Computed values

crystal, space group, system, functional, result
ZnGa4SnSi3O15, P21/m, carriers: electrons, HSE06, "electron mass in HSE06, in the lightest direction 0.36 mₑ; electron mass in HSE06, in the heaviest direction 0.64 mₑ; assured density-of-states mass of the electrons in HSE06 0.47 mₑ; complexity factor of the electrons in HSE06 1; assured complexity factor of the electrons in HSE06 1; least vertical distance from the electrons' band to the next, near its edge, in HSE06 1.43 eV"
LiScZr15O31, P1, -, r²SCAN, density 5.61 g/cm³; energy above competing phases 41 meV/atom; cohesive energy 7.35 eV/atom